DFT results

Task: estimate the hybrid DFT (HSE06) result for HfZr2VO8 (Pmm2).
Answer: net magnetization 0.1 Bohr magnetons per atom

Task: estimate the hybrid DFT (HSE06) result for wolframite nickel(II) tungstate (alternating spin-up and spin-down (001) planes).
Answer: net magnetization 0.0 Bohr magnetons per atom

Q: What does DFT (r2SCAN) give for trigonal Hg₂Mn₄Se₅Te (P3m1, No. 156)?
A: The net magnetization is 1.7 Bohr magnetons per atom.

Task: estimate the hybrid DFT (HSE06) result for tetragonal zinc chromite (I4₁/amd, No. 141).
Answer: net magnetization 0.0 Bohr magnetons per atom

Q: What does DFT-PBE give for orthorhombic VCr₃C₄ (Pmmm, No. 47)?
A: The net magnetization is 0.4 Bohr magnetons per atom.

Task: estimate the PW91 result for tetragonal Sr₂ZrRuO₆ (P4/mmm, No. 123) (remark: not the ground state).
Answer: net magnetization 0.2 Bohr magnetons per atom

Q: What does DFT (LDA) give for tetragonal MgMn₃Te₄ (P-4m2, No. 115)?
A: The net magnetization is 0.0 Bohr magnetons per atom.

Q: What does DFT-PBE give for trigonal CaMn₂As₂ (P-3m1, No. 164) (+1% biaxial strain parallel to (0001))?
A: The net magnetization is 0.0 Bohr magnetons per atom.

Task: estimate the PBE+D3(BJ) result for Mn2Sb2Te5 (P-3m1) (-0.75% uniaxial strain along [11-20]).
Answer: net magnetization 1.1 Bohr magnetons per atom

Task: estimate the LAK result for rhombohedral K₃NaCrCl₆ (R-3m, No. 166) (at 8 gigapascals).
Answer: net magnetization 0.4 Bohr magnetons per atom

Task: estimate the DFT (LDA) result for orthorhombic dicobalt germanide (Pnma, No. 62) (-2.25% [100] uniaxial strain).
Answer: net magnetization 0.5 Bohr magnetons per atom

Q: What does DFT (r2SCAN) give for FeZnO2 (P-6m2) (on the lattice of MnZnO2)?
A: The net magnetization is 1.0 Bohr magnetons per atom.

Task: estimate the DFT (LDA) result for rhombohedral SrFe₂HfO₆ (R32, No. 155).
Answer: net magnetization 0.7 Bohr magnetons per atom

Q: What does DFT-PBE give for rhombohedral InAsNi₂O₆ (R3, No. 146) (constrained to the InSbNi₂O₆ lattice)?
A: The net magnetization is 0.0 Bohr magnetons per atom.

Q: What does BLYP give for cubic VMn₂Tl (Fm-3m, No. 225) (constrained to the VMn₂Al lattice) (remark: doubtful)?
A: The net magnetization is 0.5 Bohr magnetons per atom.

Task: estimate the revPBE result for tetragonal In₂MnZrTe₄ (I-42m, No. 121).
Answer: net magnetization 0.0 Bohr magnetons per atom